Computed values

1. Si–N scission reaction between F⁻ and a water-solvated silicon nitride cluster (Si(NH2)2(OH)-NHSiH3), 1 extra explicit H2O, 1 M etchant, associative mechanism: PBE0-D3(BJ)/SMD//B3LYP-D4 (remark: this method missed its lab check; in ωB97M-V/SMD it lies below a neighboring minimum, so is no barrier from that side; with so few waters the separated reactants lie too high, so the etchant seems too reactive) Gibbs free energy of TS3 (Si-N bond cleavage and H transfer) relative to the separated reactants at 25 °C 46.7 kJ/mol
2. ZrF3-NHZr(OH)3 + H2O2 reaction (aq, Zr–N cleavage, O–O retained, cluster model of oxidized Zr nitride surface), 3 additional explicit H₂O, etchant at 1 mol L⁻¹, path starting with binding of the new group at the metal center: PBE0-D3(BJ)/SMD//B3LYP-D4 (remark: this method missed its lab check; includes the metal's uptake of water; the metal may hold too few waters; forms with a further bridge, which can be much lower, were left out) Gibbs free energy of TS3 (Zr-N bond cleavage and H transfer) relative to the separated reactants at 25 °C -104.3 kJ/mol
3. HBr-induced splitting of Al(OH)2(H2O)-PH2 (AlP model cluster) at its Al–P bond under aqueous conditions, route starting with metal binding of the new group, in 1 M pre-associated etchant with 3 extra explicit solvent waters: LC-ωPBE-D3(BJ)/SMD//B3LYP-D4 (remark: this method missed its lab check; in ωB97M-V/SMD it lies below a neighboring minimum, so is no barrier from that side; includes the metal's uptake of water; the metal may hold too few waters) ΔG(TS3, Al–P cleavage) vs. separated reactants at 25 °C -61.4 kJ/mol